Cl replacing S (Cl_S) (site 2 of 3) in Si2S3Se (space group #8) (substituted fraction x = 1/24) was studied in GW (G0W0@r²SCAN), where its calculated widest gap near the Fermi level equals 2.719 eV and its calculated gap between filled and empty levels equals 1.649 eV.
Within DFT (PBEsol), I replacing Te (I_Te) in potassium mercury thallium telluride (KHgTlTe) (space group #216) (substituted fraction x = 1/8) (remark: doubtful) is found to have a substitution energy of -0.38 eV.
Neutral B in an interstitial position (B_i) in Mg2ScZn9 intermetallic (space group #12) (36 atoms per supercell) was studied in DFT (PBEsol), where its density of states within about 0.4 eV of the Fermi level equals 0.340 states/eV per atom.
Within DFT (PBEsol), Ba3Pd4Zn4 intermetallic (space group #121) is found to have a density of states within about 0.4 eV of the Fermi level of 0.551 states/eV per atom.